We ran r2SCAN with spin–orbit coupling on electrons in KNaTeO3·3H2O [P31c] and found that its Seebeck coefficient at 900 K (doping 1e+18 per cm³) is -742 μV/K, its Seebeck coefficient at 900 K (doping 1e+19 per cm³) is -543 μV/K, its Seebeck coefficient at 900 K (doping 1e+20 per cm³) is -345 μV/K and its Seebeck coefficient at 900 K (doping 1e+21 per cm³) is -144 μV/K.
We ran r2SCAN on RbNi(CN)2Br [I4/mmm] (remark: has imaginary modes) and found that its most imaginary phonon frequency is -18 cm-1 and its highest phonon frequency is 2233 cm-1.